earliest transition state on the aqueous H2O2 oxidation path of the Ge-Si bond of the SiGe cluster Ge(SiH3)(OH)2-SiH3, no further explicit waters, etchant at 1 mol/L, multistep oxidation; at this point: Ge-O forms and H transfer; ωB97M-V/SMD//B3LYP-D4; Wiberg bond index (WBI) for the Ge-Si bond to the departing group: 0.93; charge of the central Ge in Knizia's intrinsic atomic orbital scheme: 0.82 e; leaving-silicon IAO charge: 0.45 e; Wiberg bond order of the Ge–O bond being formed: 0.25